First-principles data

Co4GeSi3 in R3 by MS2 (remark: doubtful: it includes the strain energy of another functional's geometry) → ΔEf -0.39 eV atom⁻¹
CaCu5-type LaCo5 in P6/mmm, #191 by PET-OMat-S (machine-learned potential) → ΔEf -0.01 eV atom⁻¹
monoclinic PtPd2CoSi4 in Pm, #6 by MS2 (remark: doubtful: it includes the strain energy of another functional's geometry) → ΔEf -0.48 eV atom⁻¹
monoclinic AlInGa2O6 in Cm, #8 by PBE (remark: doubtful: it includes the strain energy of another functional's geometry) → ΔEf -1.91 eV atom⁻¹